Mg4Rh2PdAg [R-3m] by DFT (r2SCAN) => E_form -0.5 eV per atom
CaRu4Sn6 [I-42m] by DFT (r2SCAN) => E_form -0.3 eV per atom
SnIn2K2O6 [C2/m] by DFT (r2SCAN) => E_form -1.9 eV per atom
GaPtPd3 [Pnma] by DFT (r2SCAN) => E_form -0.4 eV per atom